DFT results

We ran rev-vdW-DF2 on Sn4Ge4Se3STe4 in No. 8 and found that its energy of mixing from SnGeSTe and SnGeSeTe in the Pm structure is 2.361 meV/atom.